{"formula": "CO₃Sc₄ (011̄5) surface", "sg": "R3̄m", "xc": "r2SCAN meta-GGA", "work function [eV]": 2.49}
{"formula": "FeTe2", "sg": "Pa-3", "case": "(210) surface", "xc": "r2SCAN+rVV10", "work function [eV]": 5.02}
{"formula": "NOSc₃ (022̄1) surface", "sg": "R3̄", "xc": "r2SCAN meta-GGA", "work function [eV]": 3.09}
{"formula": "CoTaZn₂ (100) surface", "sg": "Fm3̄m", "xc": "r2SCAN meta-GGA", "work function [eV]": 4.34}
{"formula": "Fe₈Sn (022̄1) surface", "sg": "R3̄", "xc": "r2SCAN meta-GGA", "work function [eV]": 3.98}
{"formula": "CoNi₂Si₆ (331̄) surface", "sg": "C2/c", "case": "spin-paired calculation", "xc": "DFT (PBEsol)", "work function [eV]": 4.93}
{"formula": "CuSiTa (202̄1) surface", "sg": "P6̄2m", "xc": "r2SCAN meta-GGA", "work function [eV]": 4.48}
{"formula": "BaSrF", "sg": "P4/nmm", "case": "(203) surface", "xc": "r2SCAN meta-GGA", "work function [eV]": 2.50}
{"formula": "Ge2Te3", "sg": "R-3m", "case": "(01-18) surface", "xc": "r2SCAN meta-GGA", "work function [eV]": 4.93}
{"formula": "B₂BeTa₂ (210) surface", "sg": "P4/mbm", "xc": "r2SCAN meta-GGA", "work function [eV]": 4.81}
{"formula": "C₂Hf₃N (101̄) surface", "sg": "C2/m", "xc": "r2SCAN meta-GGA", "work function [eV]": 3.02}
{"formula": "Al₅Ti (213̄0) surface", "sg": "P6₃22", "xc": "r2SCAN meta-GGA", "work function [eV]": 4.08}
{"formula": "Sc3NbBe4Si4", "sg": "P-3m1", "case": "(10-14) surface", "xc": "r2SCAN meta-GGA", "work function [eV]": 4.20}
{"formula": "N₄OTi₄ (100) surface", "sg": "I4/m", "xc": "r2SCAN meta-GGA", "work function [eV]": 3.85}
{"formula": "rutile niobium dioxide (100) surface", "xc": "r2SCAN+rVV10", "work function [eV]": 4.61}
{"formula": "Be₃Ni₄Si₂ (112̄0) surface", "sg": "R3̄m", "case": "spin-paired calculation", "xc": "DFT (PBEsol)", "work function [eV]": 5.05}
{"formula": "Ti3Al", "sg": "P63/mmc", "case": "(30-31) surface", "xc": "r2SCAN meta-GGA", "work function [eV]": 3.88}
{"formula": "Au₅Sc₆ (001) surface", "sg": "Immm", "xc": "r2SCAN meta-GGA", "work function [eV]": 3.05}
{"formula": "Nd3MoCr2B12", "sg": "C2/m", "case": "(223) surface", "xc": "r2SCAN meta-GGA", "work function [eV]": 3.62}
{"formula": "Hg₂Pt (011̄2) surface", "sg": "P3̄m1", "xc": "r2SCAN+rVV10", "work function [eV]": 4.46}
{"formula": "Nb₅Ti (101̄3) surface", "sg": "P3̄m1", "xc": "r2SCAN+rVV10", "work function [eV]": 4.31}
{"formula": "LaNaO₆Rh₂ (120) surface", "sg": "Pmn2₁", "xc": "r2SCAN meta-GGA", "work function [eV]": 5.14}
{"formula": "ClCu₂S (102) surface", "sg": "I4̄2d", "xc": "r2SCAN meta-GGA", "work function [eV]": 5.77}
{"formula": "TiV₂ (101̄1) surface", "sg": "P3̄m1", "xc": "r2SCAN+rVV10", "work function [eV]": 3.65}